Calculated properties

compound  space group  case  method  remark  surface energy [J/m²]
manganese titanium selenide Mn2TiSe4  Cm  (010) surface plane, 8.7 Å slab  HISS  doubtful: it includes the strain energy of another functional's geometry  0.36
calcium vanadium boride CaVB4  P6/mmm  (11-20) surface plane, 7.6 Å slab  PET-MAD-S 1.6 (machine-learned potential)  -  2.11